DFT results

According to PBEsol, Mg₂CdZnS₃O (space group #6) has a mean separation ⟨d⟩ between oxygen and its 4 closest neighbors of 2.128 angstrom and a mean separation ⟨d⟩ between sulfur and its 4 closest neighbors of 2.408 angstrom.
At the HSEsol level, the (1 0 0) surface plane of SnSiO₄ (space group #82) (d_slab = 10.5 Å) shows a calculated E_gap of 4.3 eV.